Calculated properties

We ran r2SCAN+rVV10 on Ruddlesden-Popper-type Sr3Ti2O7 with 1 La and 1 Sc substituting for Sr and Ti, respectively, per 2 formula units (lowest arrangement found, stress-free, space group P1) (remark: not checked against measurements) and found that its O character of the VBM is 0.97 and its Ti character of the CBM is 0.94.
When Cl replacing one Ni atom in the topmost atomic layer of the Ni-terminated (100) surface of δ-Ni2Si (axes b < a < c, Cl relaxes off the site) is calculated with BEEF-vdW on rescaled rev-vdW-DF2 geometries (remark: the same calculation in rev-vdW-DF2 missed its lab check on pure metals; metastable, as the impurity lies lower away from the site; reference state: metastable, as a structure with a displaced host atom lies lower), the segregation energy relative to the equivalent site 4.4 Å below the surface (negative if this site is favored) is -5.59 eV.
We ran r2SCAN on interstitial H in amorphous In-Ga-Zn oxide (In:Ga:Zn = 1:3:2) (168-atom sample no. 5, Fermi level at the conduction band minimum, against ½H2) (remark: a learned potential made the glass; not checked against measurements; includes a lasting rearrangement of the glass) and found that its ΔEf of OH adjacent to two trapped electrons at its lowest-energy site (q = -1) is 0.61 eV.
We ran r2SCAN+rVV10 on HfCl4 adsorbed on the clean NiO(100) surface (coverage 0.73 per nm², intact) (remark: no Hubbard U) and found that its slab deformation energy is 0.79 eV, its adsorbate preparation energy is 2.59 eV, its interaction energy between the distorted adsorbate and distorted surface is -6.34 eV, its dispersion component of the adsorption energy from the nonlocal correlation functional is -0.70 eV, its ΔZPE_ads is 0.03 eV and its ω_max of the adsorbate (harmonic) is 332 cm-1.
We ran B2GP-PLYP-D3(BJ)//ωB97X-D3(BJ) on the EI fragmentation Y(SH)2 + e⁻ → [SH]⁺ + Y(SH) + 2e⁻ (gas phase) (remark: not checked against measurements) and found that its thermochemical reaction threshold ΔE(0 K) is 13.93 eV.
When MoI* → Mo* + I* on O-precovered Mo(110) (8.0 O/nm²) (1.12 nm² cell) is calculated with optB88-vdW//rev-vdW-DF2 (remark: the same calculation in rev-vdW-DF2 missed its lab check on clean surfaces' barriers; the barrier may be too high, as the path starts above the reactants' lowest state; the layer rearranges into a higher form than its reference, and a lower one may exist), the ETS(covered) − ETS(clean), both relative to the gas phase is 1.83 eV.
When the reaction C5H15N2OSi* + H* → C5H16N2OSi at a full inhibitor layer of tris(dimethylamino)(methyl)silane (bound by SiMe(NMe2)3 + H* → SiC5H15N2* + C2H7N; 1.8 per nm²) on a-Al2O3 (7.2 OH/nm²) (1.11 nm² cell) is calculated with transition-state theory on optB88-vdW//r2SCAN+rVV10 (remark: r2SCAN+rVV10 missed its lab check on layers' densities and losses; one patch of a glass that a learned potential made; the slab has a lower form), the log10 of the net rate per site in s⁻¹ at 150 °C, ignoring competing reactions is -3.1, the log10 of the net rate per site in s⁻¹ at 250 °C, ignoring competing reactions is 1.3, the log10 of the net rate per site in s⁻¹ at 350 °C, ignoring competing reactions is 4.3 and the log10 of the net rate per site in s⁻¹ at 450 °C, ignoring competing reactions is 6.5.
We ran r2SCAN+rVV10 on one Ir atom on suspended single-layer 1T-PtSe2 with a closest-spaced pair of V_Se, one per face (at the transition state for passing through) and found that its vertical distance from the sheet midplane is 0.89 angstrom, its Bader partial charge of iridium is 0.03 e, its Hirshfeld atomic spin moment, Ir is 0.49 μB, its total spin moment of the cell is 1 μB, its shortest iridium–platinum distance is 2.39 angstrom and its shortest iridium–selenium distance is 2.60 angstrom.
We ran r2SCAN-D4//ωB97X-D3(BJ) on gaseous RuO2(SiH3O)2 and found that its spin-splitting energy E(S = 1) − E(S = 0) is 19.8 kJ/mol.
When gaseous MoCl(OMe) (name: chloro(methoxo)molybdenum) is calculated with binary-encounter-Bethe (BEB) theory on Hartree-Fock orbitals with an ωB97M-V threshold (remark: not checked against measurements; Hartree-Fock's electronic state may differ from DFT's), the peak total electron-impact ionisation cross-section is 12.3 Å² and the electron energy at which the ionization cross section peaks is 76 eV.
When the reaction cyclo[C(CH3)CH2CH2CH2CH2]* → cyclo[C(CH3)CH2CH2CH2CH]* + H* on Si-terminated PtSi(011) (axes b < a < c) is calculated with harmonic transition-state theory on RPBE//rev-vdW-DF2, the log10 kf(200 °C) in s⁻¹ is 2.6, the log10 kf(300 °C) in s⁻¹ is 4.5, the log10 kf(400 °C) in s⁻¹ is 5.8 and the base-10 logarithm of the per-site reverse rate constant in s⁻¹ at 300 °C and unit coverages is 1.4.
When an isolated neutral He–Cs atom pair (lowest electronic state found, relative to the separate atoms) is calculated with scalar-relativistic r2SCAN (remark: not checked against measurements), the potential energy of interaction with the atoms 1.4 Å apart is 9.515 eV, the potential energy of interaction with the atoms 1.5 Å apart is 7.006 eV, the potential energy of interaction with the atoms 1.6 Å apart is 5.133 eV, the potential energy of interaction with the atoms 1.8 Å apart is 2.714 eV, the potential energy of interaction with the atoms 2 Å apart is 1.419 eV and the potential energy of interaction with the atoms 2.2 Å apart is 0.747 eV.
When the gas-phase reaction Zn(EtCp)2 → Zn(EtCp) + EtCp is calculated with ωB97M(2)//PBE0-D3(BJ) (remark: not checked against measurements), the reaction enthalpy for bond cleavage at 298 K is 251.6 kJ/mol.
We ran HSE06 ΔSCF on r2SCAN+rVV10 geometries on a surface O atom (bonded to Zn and Ga, and to Si of the adsorbate; 0.4 Å below the adsorbate-free surface's top heavy atom) beside reacted SiHCl3 (split into Cl2HSi (on O) and Cl (on Ga)) on a-InGaZnO4 (6.9 OH/nm²) (coverage 0.86 per nm²) (remark: its lab check passed, but had no case like this; one small patch, and a learned potential made the glass; the surface is metastable, as it has a lower form; other products may be lower) and found that its O 1s core-level binding energy (CLBE, from the surface's pre-adsorption vacuum level, aligned to one measured peak) is 536.66 eV and its ΔBE(O 1s) vs. the substrate peak is 2.12 eV.
When gaseous AlHBr2 (10 Pa in 100 Pa of N2) is calculated with unimolecular rate theory on PBE0-D3(BJ) (remark: the same calculation in ωB97M-V missed its lab check on main-group rates), the log10(k_tot/s⁻¹) for one-step unimolecular decomposition at 100 °C is -22.7, the log10(k_tot/s⁻¹) for one-step unimolecular decomposition at 200 °C is -15.5, the log10(k_tot/s⁻¹) for one-step unimolecular decomposition at 300 °C is -10.9, the log10(k_tot/s⁻¹) for one-step unimolecular decomposition at 400 °C is -7.7 and the temperature at which the total single-step unimolecular decomposition rate constant reaches 0.01 s⁻¹ is 715 °C.
When RuO4 adsorbed on bare W(110) (1.13 nm² cell) is calculated with RPBE//r2SCAN+rVV10 (remark: not checked against measurements; a lower, reacted state exists), the molecular E_ads, negative for exothermic adsorption is -7.11 eV.